Formula & System & Theory & Remark & Intrinsic-atomic-orbital (IAO) charge of Ga (ground state) [e] \\
\hline
Al₂O₃/Al₀.₂₅Ga₀.₇₅N(0001) & Ga atom (bonded to 3 N at 1.90 to 1.92 Å and 1 F at 1.98 Å; bonded to the added F; 1.2 Å into the Al0.25Ga0.75N from the interface at the Ga face (0001) of Al0.25Ga0.75N) at an O vacancy with added F (charge +1; 0.8 Å into the amorphous Al2O3 from the interface at the Ga face (0001) of Al0.25Ga0.75N) in a stack & DFT-HSE06 & one small model of the interface; the glass has partly ordered & 0.97 \\